Simulation summary

With r2SCAN meta-GGA, we obtain for indium(III) fluoride [Cmcm] an E above hull of 12 meV atom⁻¹, an E_coh of 4.05 eV atom⁻¹ and a ρ of 3.98 g/cm³. In the lab, InF3 (R-3c) shows a cohesive energy of 4.31 eV per atom (heats of formation). In the lab, InF3 (hexagonal, R-3c) shows a density of 4.39 g/cm³ (298 K).